[optB88-vdW on rev-vdW-DF2 geometries] uncoated wurtzite-phase ZnO (10-10), ordered monolayer of the phosphonic acid C2H7O3P (R-PO(OH)2 → RPO3H* + H*, R = ethyl, H* on a surface anion), molecules packed at 2.39 per nm², 2 to a cell (remark: not checked against measurements; protons moved, so the layer isn't quite the equation's product): energy change per molecule on reaction of the gas with the uncoated surface (negative if energy is released) = -3.65 eV
[rev-vdW-DF2] bare (101) surface of anatase TiO2, ordered monolayer of the carboxylic acid C13H23F3O2 (R-COOH → RCOO* + H*, R = 12,12,12-trifluorododecyl, H* on a surface anion), molecules packed at 3.88 per nm², 3 to a cell (remark: not checked against measurements; protons moved, so the layer isn't quite the equation's product): energy change per molecule on reaction of the gas with the uncoated surface (negative if energy is released) = -2.21 eV, area-normalised energy of reaction between the uncoated substrate and the vapour (negative when exothermic) = -8.6 eV/nm²
[r²SCAN+rVV10 on rev-vdW-DF2 geometries] unmodified titanium (0001), ordered monolayer of the carboxylic acid C11H5F17O2 (R-COOH → RCOO* + ½ H2, R = 1H,1H,2H,2H-perfluorodecyl), molecules packed at 2.25 per nm², 1 to a cell (remark: not checked against measurements; r2SCAN+rVV10's magnetism here may be an artefact; a carboxylate has bent over, and binds through its carbon too; without spin, though the layer may be magnetic): energy change per molecule on reaction of the gas with the uncoated surface (negative if energy is released) = -6.31 eV
[optB88-vdW on rev-vdW-DF2 geometries] unmodified aluminum (111), ordered monolayer of the thiol C11H24OS (R-SH → RS* + ½ H2, R = 11-hydroxyundecyl), molecules packed at 4.15 per nm², 2 to a cell (remark: not checked against measurements; a thicker slab binds a little more weakly): energy change per molecule on reaction of the gas with the uncoated surface (negative if energy is released) = -2.57 eV
[rev-vdW-DF2] bare Ir(111), ordered monolayer of the thiol C2H6S (R-SH → RS* + ½ H2, R = ethyl), 4.49 molecules per nm², 2 per cell (remark: not checked against measurements; a thicker slab probably binds a little more strongly): energy change per molecule on reaction of the gas with the uncoated surface (negative if energy is released) = -1.80 eV, area-normalised energy of reaction between the uncoated substrate and the vapour (negative when exothermic) = -8.1 eV/nm²
[BEEF-vdW on rev-vdW-DF2 geometries] pristine (110) face of NiAl, ordered monolayer of the thiol C12H23F3S (R-SH → RS* + ½ H2, R = 12,12,12-trifluorododecyl), molecules packed at 3.46 per nm², 2 to a cell (remark: not checked against measurements): energy change per molecule on reaction of the gas with the uncoated surface (negative if energy is released) = -1.76 eV, surface work function prior to functionalisation = 4.89 eV
[rev-vdW-DF2] pristine (100) face of TiN, ordered monolayer of the alkyne C12H5F17 (R-C≡CH → RCC* + ½ H2, R = 1H,1H,2H,2H-perfluorodecyl), molecules packed at 3.2 per nm², 2 to a cell (remark: not checked against measurements): energy change per molecule on reaction of the gas with the uncoated surface (negative if energy is released) = -0.94 eV, area-normalised energy of reaction between the uncoated substrate and the vapour (negative when exothermic) = -3.0 eV/nm², surface work function prior to functionalisation = 3.18 eV
[optB88-vdW on rev-vdW-DF2 geometries] unmodified nickel (111), ordered monolayer of the thiol C8H18S (R-SH → RS* + ½ H2, R = octyl), molecules packed at 5.5 per nm², 2 to a cell (remark: not checked against measurements): energy change per molecule on reaction of the gas with the uncoated surface (negative if energy is released) = -2.50 eV
[r²SCAN+rVV10 on rev-vdW-DF2 geometries] bare Au(111), ordered monolayer of the amine C10H6F17N (R-NH2 → RNH2*, R = 1H,1H,2H,2H-perfluorodecyl), 2.75 molecules per nm², 1 per cell (remark: not checked against measurements; without the herringbone reconstruction): energy change per molecule on reaction of the gas with the uncoated surface (negative if energy is released) = -1.66 eV, surface work function prior to functionalisation = 5.28 eV
[r²SCAN+rVV10 on rev-vdW-DF2 geometries] unmodified ruthenium (0001), ordered monolayer of the carboxylic acid C7HF5O2 (R-COOH → RCOO* + ½ H2, R = pentafluorophenyl), molecules packed at 3.97 per nm², 2 to a cell (remark: not checked against measurements): energy change per molecule on reaction of the gas with the uncoated surface (negative if energy is released) = -2.13 eV, surface work function prior to functionalisation = 5.17 eV
[optB88-vdW on rev-vdW-DF2 geometries] pristine (10-10) face of AlN, ordered monolayer of the carboxylic acid C13H10O2 (R-COOH → RCOO* + H*, R = biphenyl-4-yl, H* on a surface anion), molecules packed at 2.59 per nm², 2 to a cell (remark: not checked against measurements): energy change per molecule on reaction of the gas with the uncoated surface (negative if energy is released) = -5.49 eV
[optB88-vdW on rev-vdW-DF2 geometries] pristine (10-10) face of GaN, ordered monolayer of the phosphonic acid C6H7O3P (R-PO(OH)2 → RPO3H* + H*, R = phenyl, H* on a surface anion), molecules packed at 2.43 per nm², 2 to a cell (remark: not checked against measurements; protons moved, so the layer isn't quite the equation's product): energy change per molecule on reaction of the gas with the uncoated surface (negative if energy is released) = -5.53 eV
[optB88-vdW on rev-vdW-DF2 geometries] hydroxylated α-quartz SiO2(0001) (9.7 geminal silanols/nm²), ordered monolayer of the aminosilane C10H12F5NSi (O-H* + R-SiMe2(NMe2) → O-SiMe2R* + HNMe2, R = pentafluorophenyl), molecules packed at 1.95 per nm², 2 to a cell (remark: not checked against measurements): energy change per molecule on reaction of the gas with the uncoated surface (negative if energy is released) = -1.10 eV
[rev-vdW-DF2] bare tetragonal SrTiO3(001), TiO2-ended, ordered monolayer of the alcohol C8H18O (R-OH → RO* + H*, R = octyl, H* on a surface anion), 4.95 molecules per nm², 3 per cell (remark: not checked against measurements): energy change per molecule on reaction of the gas with the uncoated surface (negative if energy is released) = -1.87 eV, area-normalised energy of reaction between the uncoated substrate and the vapour (negative when exothermic) = -9.3 eV/nm²
[r²SCAN+rVV10 on rev-vdW-DF2 geometries] bare Ag(111), ordered monolayer of the alkyne C10H18 (R-C≡CH → RCC* + ½ H2, R = octyl), 4.63 molecules per nm², 1 per cell (remark: not checked against measurements): energy change per molecule on reaction of the gas with the uncoated surface (negative if energy is released) = -0.85 eV, surface work function prior to functionalisation = 4.53 eV
[BEEF-vdW on rev-vdW-DF2 geometries] unpassivated (110) face of rutile-structured GeO2, ordered monolayer of the phosphonic acid C6H7O3P (R-PO(OH)2 → RPO3H* + H*, R = phenyl, H* on a surface anion), molecules packed at 3.74 per nm², 2 to a cell (remark: not checked against measurements; sensitive to the slab's thickness; a proton has passed between the heads, so the equation gives their average form): energy change per molecule on reaction of the gas with the uncoated surface (negative if energy is released) = -2.05 eV
[BEEF-vdW on rev-vdW-DF2 geometries] unpassivated tetragonal W2N(001) slab with the β-Mo2N structure, ordered monolayer of the thiol C8H18S (R-SH → RS* + ½ H2, R = octyl), molecules packed at 5.46 per nm², 1 to a cell (remark: not checked against measurements; the uncoated surface has a lower, rebuilt form): energy change per molecule on reaction of the gas with the uncoated surface (negative if energy is released) = -2.33 eV
[BEEF-vdW on rev-vdW-DF2 geometries] pristine (100) face of TiC, ordered monolayer of the amine C4H11N (R-NH2 → RNH2*, R = butyl), molecules packed at 5.36 per nm², 1 to a cell (remark: not checked against measurements): energy change per molecule on reaction of the gas with the uncoated surface (negative if energy is released) = -0.71 eV, surface work function prior to functionalisation = 4.64 eV
[r²SCAN+rVV10 on rev-vdW-DF2 geometries] unpassivated (110) face of rutile-structured SnO2, ordered monolayer of the phosphonic acid C11H26NO3P (R-PO(OH)2 → RPO3H* + H*, R = 11-aminoundecyl, H* on a surface anion), molecules packed at 2.33 per nm², 1 to a cell (remark: not checked against measurements; sensitive to the slab's thickness; protons moved, so the layer isn't quite the equation's product): energy change per molecule on reaction of the gas with the uncoated surface (negative if energy is released) = -5.11 eV
[rev-vdW-DF2] fully OH-capped 4H-SiC(0001) surface, one OH per topmost Si, ordered monolayer of the silanetriol C6H3F5O3Si (O-H* + R-Si(OH)3 → O-Si(OH)2R* + H2O, R = pentafluorophenyl), molecules packed at 4.07 per nm², 2 to a cell (remark: not checked against measurements; on the hexagonally stacked one of this polytype's two terraces; the silanes aren't cross-linked): energy change per molecule on reaction of the gas with the uncoated surface (negative if energy is released) = 0.07 eV, area-normalised energy of reaction between the uncoated substrate and the vapour (negative when exothermic) = 0.3 eV/nm²
[optB88-vdW on rev-vdW-DF2 geometries] bare Re(0001), ordered monolayer of the thiol C8H18S (R-SH → RS* + ½ H2, R = octyl), 4.36 molecules per nm², 2 per cell (remark: not checked against measurements): energy change per molecule on reaction of the gas with the uncoated surface (negative if energy is released) = -2.78 eV
[optB88-vdW on rev-vdW-DF2 geometries] unmodified tantalum (110), ordered monolayer of the phosphonic acid C11H23O3P (R-PO(OH)2 → RPO3H* + ½ H2, R = undec-10-enyl), molecules packed at 5.21 per nm², 2 to a cell (remark: not checked against measurements): energy change per molecule on reaction of the gas with the uncoated surface (negative if energy is released) = -4.15 eV
[r²SCAN+rVV10 on rev-vdW-DF2 geometries] unmodified copper (110), ordered monolayer of the carboxylic acid C19H38O2 (R-COOH → RCOO* + ½ H2, R = octadecyl), molecules packed at 5.58 per nm², 1 to a cell (remark: not checked against measurements; a thicker slab binds a little more weakly): energy change per molecule on reaction of the gas with the uncoated surface (negative if energy is released) = -2.83 eV
[BEEF-vdW on rev-vdW-DF2 geometries] unmodified platinum (111), ordered monolayer of the thiol C2H6S (R-SH → RS* + ½ H2, R = ethyl), molecules packed at 4.28 per nm², 2 to a cell (remark: not checked against measurements): energy change per molecule on reaction of the gas with the uncoated surface (negative if energy is released) = -1.13 eV, surface work function prior to functionalisation = 5.92 eV